First-principles data

Within transition-state theory on RPBE//r2SCAN+rVV10, the reaction O-Nb(OEt)4* + H2O → O-Nb(OH)(OEt)3* + EtOH (co-reactant's ligand exchange; following O-H* + Nb(OEt)5 → O-Nb(OEt)4* + EtOH; the grafted Nb is bonded to one O and one OH of the surface) on OH-terminated α-cristobalite SiO₂(101) with 4.9 OH nm⁻² as single silanols (1.63 nm² cell) (remark: r2SCAN+rVV10 missed its lab check on barriers; the products lie above the transition state) is found to have a log10 of the barrier-crossing rate in s⁻¹ per vacant site from the gas phase at 400 °C and 1 Torr of 2.3, a decadic logarithm of the unimolecular rate constant (s⁻¹) for reaction of the adsorbed complex at 100 °C of 10.8, a decadic logarithm of the unimolecular rate constant (s⁻¹) for reaction of the adsorbed complex at 200 °C of 11.2, a decadic logarithm of the unimolecular rate constant (s⁻¹) for reaction of the adsorbed complex at 300 °C of 11.4 and a decadic logarithm of the unimolecular rate constant (s⁻¹) for reaction of the adsorbed complex at 400 °C of 11.5.
Within transition-state theory on rev-vdW-DF2//r2SCAN+rVV10, the etch step H2O2(g) → H2O (near the surface, with no covalent bond to it) + O (on the site's own Si and its neighbour H), with the surface's Si-H parted (the first reaction of H2O2 near the Si-Si back bond of (*Si)(*SiH)2SiH) on Si(110) surface with each topmost Si atom bonded to one H atom (1.25 nm² cell) (remark: r2SCAN+rVV10 missed its lab check on barriers; another bond may react more easily) is found to have a log₁₀ of the barrier-crossing rate (s⁻¹ per free site) from the gas phase at 25 °C and 1 Torr of -3.7, a log₁₀ of the barrier-crossing rate (s⁻¹ per free site) from the gas phase at 250 °C and 1 Torr of -0.8, a log₁₀ of the barrier-crossing rate (s⁻¹ per free site) from the gas phase at 600 °C and 1 Torr of 1.0, a decadic logarithm of the barrier-crossing rate constant in s⁻¹ from the adsorbed state at 25 °C of 2.6 and a decadic logarithm of the barrier-crossing rate constant in s⁻¹ from the adsorbed state at 250 °C of 6.5.
The reaction O-H* + SiH2Cl2 → O-SiH2Cl* + HCl (first ligand exchange) on Ge(100)-(2×1), with one OH and one H on each dimer, and every OH on the same side of the row (1.28 nm² cell) was studied in transition-state theory on HSE06-D3(BJ)//r2SCAN+rVV10 (remark: r2SCAN+rVV10 missed its lab check on barriers), where its log10 r (r in s⁻¹ per free site), from the gas phase at 1 Torr and 100 °C equals 4.5, its log10 r (r in s⁻¹ per free site), from the gas phase at 1 Torr and 200 °C equals 3.7, its log10 r (r in s⁻¹ per free site), from the gas phase at 1 Torr and 300 °C equals 3.1, its log10 r (r in s⁻¹ per free site), from the gas phase at 1 Torr and 400 °C equals 2.8, its log k (base 10, s⁻¹) referenced to the adsorbed state, T = 100 °C equals 9.5 and its log k (base 10, s⁻¹) referenced to the adsorbed state, T = 200 °C equals 10.2.
Within transition-state theory on HSE06-D3(BJ)//r2SCAN+rVV10 with a ωB97M-V cluster correction, the reaction SiH2Cl2(g) + H* → SiH2Cl* + HCl(g) (exchange with a surface group; the molecule's Si atom gives one of its own H atoms to the leaving group, and takes the surface's) at a surface Si atom on 4H-SiC(112̄0) surface covered with H atoms (1.07 nm² cell) (remark: not checked against measurements; a lower path may exist) is found to have a log10 of the barrier-crossing rate in s⁻¹ per vacant site from the gas phase at 1100 °C and 1 Torr of -5.7, a log10 of the barrier-crossing rate in s⁻¹ per vacant site from the gas phase at 1350 °C and 1 Torr of -4.2, a log10 of the barrier-crossing rate in s⁻¹ per vacant site from the gas phase at 1600 °C and 1 Torr of -3.0 and a decadic logarithm of the unimolecular rate constant (s⁻¹) for reaction of the adsorbed complex at 1100 °C of 3.3.